Simulation summary

r²SCAN+rVV10 with HSE06 band edges gives the GeI2/MoS2 vdW heterojunction (remark: this method failed a lab check: barrier for holes) a valence band offset ΔE_v (positive if lower in GeI2) of 0.032 eV.
r²SCAN+rVV10 with HSE06 band edges predicts that the MoSSe/ZrSeS vdW heterojunction (remark: this method failed a lab check: barrier for holes) has a valence band offset ΔE_v (positive if lower in MoSSe) of -0.623 eV.
r²SCAN+rVV10 with HSE06 band edges predicts that the WTeSe/PtTe2 vdW heterojunction (remark: this method failed a lab check: barrier for holes) has a valence band offset ΔE_v (positive if lower in WTeSe) of 0.797 eV.
r²SCAN+rVV10 with HSE06 band edges predicts that the arsenene/SnS2 vdW heterojunction (remark: this method failed a lab check: barrier for holes) has a valence band offset ΔE_v (positive if lower in arsenene) of -1.707 eV.
r²SCAN+rVV10 with HSE06 band edges gives the MoSSe/WTeSe vdW heterojunction (remark: this method failed a lab check: barrier for holes) a valence band offset ΔE_v (positive if lower in MoSSe) of 0.196 eV.
r²SCAN+rVV10 with HSE06 band edges gives MoSi2N4 on PtSe2 (remark: this method failed a lab check: barrier for holes) a valence band offset ΔE_v (positive if lower in MoSi2N4) of 0.152 eV.
r²SCAN+rVV10 with HSE06 band edges predicts that the MoxW1−xS2 (x = 0.5)/HfSSe vdW heterojunction (remark: this method failed a lab check: barrier for holes) has a valence band offset ΔE_v (positive if lower in Mo0.5W0.5S2) of -0.127 eV.
r²SCAN+rVV10 with HSE06 band edges predicts that the HfSSe/MoSe2 vdW heterojunction (remark: this method failed a lab check: barrier for holes) has a valence band offset ΔE_v (positive if lower in HfSSe) of 0.555 eV.
r²SCAN+rVV10 with HSE06 band edges gives the GaSe/MoSSe vdW heterojunction (remark: this method failed a lab check: barrier for holes) a valence band offset ΔE_v (positive if lower in GaSe) of 0.755 eV.
r²SCAN+rVV10 with HSE06 band edges predicts that the MoSTe/PtSeTe vdW heterojunction (remark: this method failed a lab check: barrier for holes) has a valence band offset ΔE_v (positive if lower in MoSTe) of 0.005 eV.
r²SCAN+rVV10 with HSE06 band edges gives the MoxW1−xS2 (x = 0.25)/HfSSe vdW heterojunction (remark: this method failed a lab check: barrier for holes) a valence band offset ΔE_v (positive if lower in Mo0.25W0.75S2) of -0.222 eV.
r²SCAN+rVV10 with HSE06 band edges gives the MoxW1−xS2 (x = 0.75)/HfSSe vdW heterojunction (remark: this method failed a lab check: barrier for holes) a valence band offset ΔE_v (positive if lower in Mo0.75W0.25S2) of -0.036 eV.
r²SCAN+rVV10 with HSE06 band edges gives the GaSe/MoxW1−xS2 (x = 0.25) vdW heterojunction (remark: this method failed a lab check: barrier for holes) a valence band offset ΔE_v (positive if lower in GaSe) of 0.370 eV.
r²SCAN+rVV10 with HSE06 band edges gives GaSe on Sb2Te2Se (remark: this method failed a lab check: barrier for holes) a valence band offset ΔE_v (positive if lower in GaSe) of 1.162 eV.
r²SCAN+rVV10 with HSE06 band edges gives the WTeS/MoSSe vdW heterojunction (remark: this method failed a lab check: barrier for holes) a valence band offset ΔE_v (positive if lower in WTeS) of 0.424 eV.
r²SCAN+rVV10 with HSE06 band edges gives the GeS/MgPSe3 vdW heterojunction (remark: this method failed a lab check: barrier for holes) a valence band offset ΔE_v (positive if lower in GeS) of -1.115 eV.
r²SCAN+rVV10 with HSE06 band edges gives the MoSSe/PtSeTe vdW heterojunction (remark: this method failed a lab check: barrier for holes) a valence band offset ΔE_v (positive if lower in MoSSe) of 0.711 eV.
r²SCAN+rVV10 with HSE06 band edges gives SnS2 on WSeTe (remark: unreliable, as it has next to no gap; this method failed a lab check: barrier for holes) a valence band offset ΔE_v (positive if lower in SnS2) of 2.465 eV.
r²SCAN+rVV10 with HSE06 band edges gives ZrS3 on GaSe (remark: this method failed a lab check: barrier for holes) a valence band offset ΔE_v (positive if lower in ZrS3) of 0.284 eV.
r²SCAN+rVV10 with HSE06 band edges gives PtO2 on HfS3 (remark: this method failed a lab check: barrier for holes) a valence band offset ΔE_v (positive if lower in PtO2) of 1.578 eV.
r²SCAN+rVV10 with HSE06 band edges predicts that the WSTe/PtSSe vdW heterojunction (remark: this method failed a lab check: barrier for holes) has a valence band offset ΔE_v (positive if lower in WSTe) of -1.299 eV.
r²SCAN+rVV10 with HSE06 band edges predicts that the PbI2/HfNCl vdW heterojunction (remark: this method failed a lab check: barrier for holes) has a valence band offset ΔE_v (positive if lower in PbI2) of -0.695 eV.
r²SCAN+rVV10 with HSE06 band edges gives the In2Se3-down/In2Se3-up vdW heterojunction (remark: unreliable, as it has next to no gap; this method failed a lab check: barrier for holes) a valence band offset ΔE_v (positive if lower in In2Se3-down) of -1.236 eV.
r²SCAN+rVV10 with HSE06 band edges gives PbI2 on Mo0.75W0.25S2 (remark: this method failed a lab check: barrier for holes) a valence band offset ΔE_v (positive if lower in PbI2) of 0.642 eV.